Computed values

1. Ge3Te2O12 [P21/c]: HSEsol formation energy -1.3 eV atom⁻¹
2. beryllium arsenide [I-42d]: hybrid DFT (HSE06) formation energy -0.2 eV atom⁻¹